CaP (P-62m), (11-20) surface, ending in Ca over 2 Ca and 6 P and, on the other side, ending in 2 Ca over Ca and 6 P
functional: DFT-r2SCAN
remark: The ionisation energy lies outside the usual range, so it may be wrong
γ_avg: 0.83 J/m2
average isotropic surface stress (positive = tensile): 0.2 N/m

Au3NbTe4 (P-43m), W(Nb), at the chemical potential limit most favorable to the defect
functional: r²SCAN+rVV10 with HSE06 band edges
defect formation energy E^f for a mid-gap Fermi level: 1.60 eV

alpha-quartz GeO2 (P3121), vacancy of O next to interstitial H
functional: DFT-HSE06
Eb (> 0 is attractive) for Fermi energy at mid-gap: 0.25 eV
Eb (> 0 is attractive) for neutral defects: 0.59 eV

pyrochlore Lu2Sn2O7, Va(O), 48f site, fractional coordinates 0.41, 0.12, 0.12
functional: r²SCAN with HSE06 band edges
remark: further charges may be stable
emission FWHM at 300 K for hole capture in charge state 0: 0.64 eV

Co4B6O13 (I-43m), (110) surface, ending in half a plane of B over 2 O
functional: r²SCAN+U
outward relaxation of surface B atoms relative to the slab center: -0.45 Å

Ga7AlAs8 (F-43m), As on Al's site
functional: DD-RSH-CAM
remark: further charges may be stable
emission FWHM at 300 K for hole capture in charge state 0: 0.21 eV

L21 Fe2CrSi(110) surface, top layer Fe2CrSi, then Fe2CrSi, from the bulk band edges
functional: DFT-r2SCAN
conduction band minimum below the vacuum level: 4.54 eV

Hf0.63Zr0.37Se2 (P-3m1), random alloy
functional: r²SCAN+rVV10
atomic volume: 25.4 Å³/atom

Mg2TaN3(111) surface (C2/m), top layer MgTaN2, then N, from the bulk band edges
functional: DFT-r2SCAN
conduction band minimum below the vacuum level: 2.73 eV

Li5TaO5 (C2/m), Ta(i)
functional: r²SCAN with HSE06 band edges
remark: further charges may be stable
emission FWHM at 300 K for hole capture in charge state +3: 0.75 eV

Ba2Mg(BO3)2 (R-3m), Va(B)
functional: r²SCAN with HSE06 band edges
remark: further charges may be stable
charge-state transition level (+1/+2) referenced to the VBM: 0.43 eV
charge-state transition level (+1/+2) under the CBM: 6.18 eV
charge-state transition level (−1/+1) referenced to the VBM: 2.09 eV
charge-state transition level (−1/+1) under the CBM: 4.51 eV
charge-state transition level (−2/−1) referenced to the VBM: 2.25 eV
charge-state transition level (−2/−1) under the CBM: 4.36 eV

InGaZnO4 (P2/m), nearest-neighbor Va(Zn)–H(i) pair, ordered alloy structure
functional: DFT-HSE06
remark: shallow levels aren't counted
lowest stable charge state: -1 e

Sr2ScTaO6 (P21/c), Li on Sr's site
functional: r²SCAN with HSE06 band edges
unpaired electron count at charge +1: 0.00
unpaired electron count at charge 0: 1
unpaired electron count at charge -1: 0.00

AlTiO3 (P1)
functional: r²SCAN+U
atomic volume: 9.6 Å³/atom

HfNi4P2(110) surface (P4_2/mnm), top layer half a layer of Ni, then 2 Ni and P
functional: DFT-r2SCAN
WF: 4.61 eV

SiB3 (Imma), Al on Si's site, site 8h at 0 0.15 0.0
functional: r²SCAN with HSE06 band edges
remark: further charges may be stable
ZPL energy for hole capture by the -1 charge state: 1.22 eV
dFC (hole capture, initial charge state -1): 0.19 eV
average phonon energy ⟨ħω⟩ for hole trapping at a defect of charge -1: 90 meV
HR factor S, lower limit (h⁺ capture, charge state -1): 2.1
ΔEb (classical, nonradiative hole capture, q = -1): 1.38 eV
peak emission energy Eem for hole capture at charge -1 (if radiative): 1.03 eV